DFT results

Crystal  Symmetry  Method  Calculated bandgap [eV]
SrAsH  P2_1/m  DFT-HSE06  1.24